hybrid DFT (HSE06) predicts that a neutral phosphorus antisite on the aluminum site (PAl) (site 2 of 4) in orthorhombic ordered AlP₀.₂₅As₀.₇₅ (Pmn2₁) (relative to the pure elements, supercell of 32 atoms) (remark: doubtful: it includes the strain energy of another functional's geometry) has a defect formation energy of 3.2 eV. DFT (PBEsol) gives monoclinic Mn₂FeCoC₄ (manganese iron cobalt carbide) (C2) a volume of 9 Å³ per atom. DFT (PBEsol) gives hexagonal BaSi₂ (barium disilicide) (P6/mmm) a density of states within about 0.4 eV of the Fermi level of 0.537 states/eV per atom. MACE-MPA-0 (machine-learned potential) predicts that tetragonal Mo-Ru-Al compound MoRu₄Al₃ (I4/mmm) has a shear modulus (Hill average) of 128.4 GPa, a Young's modulus (Hill average) of 329.2 GPa, an elastic constant C11 of 438.8 GPa, an elastic constant C12 of 160.3 GPa, an elastic constant C13 of 168.0 GPa and an elastic constant C33 of 396.5 GPa.